{"compound": "Cu2ZnSnS4 (CZTS)", "space_group": "I-4, no. 82", "method": "r2SCAN", "Sn 5p electron count per atom (filled states)": 2.0, "S 3p electron count per atom (filled states)": 4.9, "sulfur 3p band centre (filled states only, valence band top at zero) [eV]": -4.17}
{"compound": "Cs2SO3", "space_group": "P-3m1", "method": "r2SCAN shifted to the HSE06 gap", "direct-transition absorption onset at α = 1 × 10⁴ cm⁻¹ [eV]": 5.66, "theoretical absorption onset energy minus bandgap [eV]": 0.08, "direct-transition absorption onset at α = 10 × 10⁴ cm⁻¹ [eV]": 5.78, "direct contribution to the absorption coefficient at 589 nm [per μm]": 0.00, "ideal solar cell efficiency η (thickness L = 0.5 μm, direct absorption) [%]": 0.0}
{"compound": "AlHPuSi", "space_group": "P-6m2, no. 187", "method": "r2SCAN", "volume per atom [A^3/atom]": 15.7}
{"compound": "Bi5GaPd4", "space_group": "C2/m, no. 12", "method": "r2SCAN", "D(E_F) [per eV per atom]": 0.39}